First-principles data

NaPrCu$_{2}$F$_{8}$ (I422, #97) by HSE06 (remark: 4f levels left out) => theoretical band gap 5.57 eV
Sr$_{2}$Cu$_{4}$InSn$_{3}$ (P$\bar{4}$m2, #115) by r2SCAN => imaginary part of the interband dielectric function at 3 eV 9.3, imaginary part of the interband dielectric function at 5 eV 5.5
PbFe$_{3}$O(PO$_{4}$)$_{3}$ (P2$_{1}$/m, #11) by r2SCAN+U => nearest-neighbour bond length d(P–O) 1.51 Å, nearest-neighbour bond length d(Fe–O) 1.87 Å, nearest-neighbour bond length d(Pb–O) 2.54 Å
K2NdPmTe4 (P2/m) by r2SCAN+rVV10 => nearest-neighbour bond length d(Pm–Te) 3.17 Å, nearest-neighbour bond length d(Nd–Te) 3.18 Å, nearest-neighbour bond length d(K–Te) 3.49 Å
ZrTiSbP (P$\bar{3}$m1, #164) by r2SCAN => number of 5p electrons per antimony atom in filled states 3.6, occupied Sb 5p band centre relative to E$_{F}$ -2.95 eV, number of 3p electrons per phosphorus atom in filled states 3.8, occupied P 3p band centre relative to E$_{F}$ -4.06 eV
Ir$_{2}$VIn (P4/mmm, #123) by r2SCAN (remark: With all its spins parallel, the crystal lies 2.3 meV per spin above this order in r2SCAN, which is far more than in the model. So its spins don't follow the model, and none of these values can be relied on) => average vanadium spin moment with its induced spin polarisation included 0.79 μB
WPd$_{7}$Pt$_{4}$ (P$\bar{1}$, #2) by r2SCAN => ρ × λ (worst axis) 16.7 ×10⁻¹⁶ Ω m²
Fr$_{3}$Mn$_{2}$Cl$_{8}$ (C2/m, #12) by r2SCAN+U+rVV10 => number of 3d electrons per manganese atom in filled states 5.1, occupied Mn 3d band centre relative to E$_{F}$ -3.09 eV, number of 3p electrons per chlorine atom in filled states 5.6, occupied Cl 3p band centre relative to E$_{F}$ -2.01 eV
Sc$_{6}$MnIr$_{5}$ (Cmmm, #65) by r2SCAN => magnetic moment per atom 0.35 μ_B/atom
Ce$_{3}$AmV$_{4}$O$_{16}$ (P$\bar{4}$m2, #115) by r2SCAN+U => average Bader charge of Ce 2.28 e, average Bader charge of Am 2.18 e, average Bader charge of V 2.27 e, average Bader charge of O -1.13 e
BaCoRuGe2 (I-4m2) by r2SCAN => elastic constant C$_{11}$ 145 GPa, elastic constant C$_{12}$ 56.6 GPa, elastic constant C$_{13}$ 44.1 GPa, elastic constant C$_{33}$ 64.2 GPa, elastic constant C$_{44}$ 50.5 GPa, elastic constant C$_{66}$ 60.9 GPa
Sr$_{3}$Zn$_{2}$P$_{4}$ (C2/m, #12) by GW (G0W0@HSE06) => theoretical band gap 0.63 eV
ordered Hf$_{0.25}$Zr$_{0.75}$Fe$_{2}$ (R3m, #160) by r2SCAN (remark: metallic, and in good metals electrons carry most of the heat) => Pugh's ratio B/G 1.58, speed of sound (longitudinal) 5.53 km/s, v$_{t}$ 3.24 km/s, Debye-averaged speed of sound 3.59 km/s, θ$_{D}$ 436 K, minimum lattice contribution to the thermal conductivity 1.1 W/m·K
Ba$_{2}$PuNbO$_{6}$ (C2/m, #12) by r2SCAN => volume per atom 15.7 Å^3/atom
Ca2YMn3O9 (calcium yttrium manganese oxide) (No. 62) by r2SCAN+U => zz component of the Y electric-field-gradient tensor in its principal axis system -4.46 ×10²¹ V/m², Y quadrupolar asymmetry parameter η$_{Q}$ 0.77
ScMo$_{2}$Fe$_{9}$ (R$\bar{3}$m, #166) by r2SCAN => PDOS(E$_{F}$) of scandium 3d orbitals per eV per atom of Sc 0.22, PDOS(E$_{F}$) of molybdenum 4d orbitals per eV per atom of Mo 1.20, PDOS(E$_{F}$) of iron 3d orbitals per eV per atom of Fe 0.43
CaCoIrP$_{2}$ (I$\bar{4}$m2, #119) by r2SCAN => magnitude of the Co spin magnetic moment with spin-orbit coupling 1.13 μB
Zr$_{4}$W$_{3}$ (P6/mmm, #191) by r2SCAN => L* (CIELAB colour) 83, CIELAB a* -1, CIELAB b* 1, metric chroma C*$_{ab}$ 2
Mg$_{6}$InBi (P4/mmm, #123) by r2SCAN => PDOS(E$_{F}$) of indium 5s orbitals per eV per atom of In 0.048, PDOS(E$_{F}$) of indium 5p orbitals per eV per atom of In 0.71, PDOS(E$_{F}$) of bismuth 6s orbitals per eV per atom of Bi 0.026, PDOS(E$_{F}$) of bismuth 6p orbitals per eV per atom of Bi 0.37
Ni$_{2}$Pd$_{2}$Pt (Immm, #71) by r2SCAN => magnetic polarization J 0.48 T, DOS spin polarization at E$_{F}$ -76 %
TaCrB$_{3}$ (Cmcm, #63) by r2SCAN => shear modulus of elasticity 228 GPa, modulus of elasticity 530 GPa, negative ratio of transverse to axial strain 0.16, crystal density 9.78 g/cm³, incompressibility K 260 GPa, A$_{U}$ 0.10
Sr$_{2}$PtScO$_{6}$ (Fm$\bar{3}$m, #225) by r2SCAN => L* (CIELAB colour) 41, CIELAB a* 2, CIELAB b* -3, metric chroma C*$_{ab}$ 4
SrPd3Al2 (Cmcm) by r2SCAN => imaginary part of the interband dielectric function at 0.5 eV 71, imaginary part of the interband dielectric function at 0.75 eV 47, imaginary part of the interband dielectric function at 1 eV 37, imaginary part of the interband dielectric function at 1.25 eV 37, imaginary part of the interband dielectric function at 1.5 eV 29, imaginary part of the interband dielectric function at 2 eV 12
Li$_{5}$CoCl$_{8}$ (Cmmm, #65) by HSE06 => theoretical band gap 3.63 eV